Simulation summary

With hybrid DFT (HSE06), we obtain for Mn substituting for Ge in rutile GeO2 (charge -1, spin 2, about D2h symmetry, nucleus: Ge with 6 O at 1.87 to 1.93 Å, 3.41 Å from the atom with the most spin, mean of 4 alike) (remark: the isotropic part lacks core polarization) a germanium-73 hyperfine tensor eigenvalue closest to zero of -1.02 MHz, a germanium-73 hyperfine tensor eigenvalue with the middle absolute value of -1.03 MHz and a ⁷³Ge A-tensor eigenvalue of largest magnitude of -1.29 MHz.